[LDA] ScHf3Al8 [P3m1, trigonal], Pb at the Al position (Pb_Al) (site 3 of 4), 1 out of 24 (remark: doubtful: it includes the strain energy of another functional's geometry): substitution energy = 1.9 eV
[LDA] SnGe2Si4 [P1, triclinic], Sb at the Sn position (Sb_Sn) (next to 1 Ge, 1 Si and 2 Sn), 1 out of 4: density of states within about 0.4 eV of the Fermi level = 0.194 states/eV per atom
[HSE] Mg6Pd2Zn [P-3m1, trigonal]: density of states within about 0.4 eV of the Fermi level = 0.255 states/eV per atom
[r²SCAN] PtS [P4_2/m, tetragonal], W at the Pt position (W_Pt) (site 3 of 3), 1 out of 16: substitution energy = 2.3 eV